First-principles data

With r²SCAN, we obtain for orthorhombic GdGaH (Cmcm) a K$_{0}$ of 76 GPa.